Computed values

formula	space group	system	expt.	theory	remark	result
monoclinic GaAl3As4	Pm	[001], [100] shear strain component = +0.75%	unstrained Ga0.25Al0.75As (alloy, F-43m): band gap = 2.0 eV (300 K, indirect, Schottky barrier photoresponse)	HSE06@PBE	-	computed band gap 1.7 eV
TiWO5	I4mm	-	-	B3LYP	-	computed band gap 2.2 eV
cubic Mn3Ni	Pm-3m	-	-	DFT (PBEsol)	not the ground state	net magnetic moment 0.0 μB per atom
monoclinic CsRbGe2Br6	Pm	-	-	DFT (PBEsol)	-	formation energy -1.2 eV per atom
hexagonal VNbCP	P-6m2	-2.4% biaxial strain in (10-10), no Poisson relaxation	-	DFT (PBE)	-	density of states within about 0.2 eV of the Fermi level 0.362 states/eV per atom; energy relative to the unstrained cell 25.63 meV/atom; mean in-plane stress, positive in tension -14.69 GPa
InBAsSb	R3m	-	-	PET-MAD-S 1.6 (machine-learned potential)	-	bulk modulus 66 GPa
DyY	P-6m2	+2.4% uniaxial strain along [0001], other dimensions held	-	DFT-LDA	-	mean distance to the nearest neighbour 3.459 Å; shortest distance from Dy to its first shell of neighbours 3.459 Å; longest distance from Dy to its first shell of neighbours 3.479 Å
cubic GaRu2Al	Fm-3m	-	-	DFT-LDA	-	computed band gap 0.0 eV